Computed values

With PBE, we obtain for the Ho-Pt compound HoPt3 [Pm-3m] a shear modulus of 74.7 GPa and a Young's modulus of 196 GPa. Calculations on the chromium iridium oxide Cr3Ir4O14 [Pnnm] with r²SCAN+U yield a shear modulus of 112 GPa and a Young's modulus of 294 GPa. With r2SCAN, we obtain for VMoCr2Ge [R3m] (no spin) a shear modulus of 115 GPa and a Young's modulus of 297 GPa. With r2SCAN, we obtain for YNiGa4 [Cmcm] a shear modulus of 53 GPa and a Young's modulus of 135 GPa.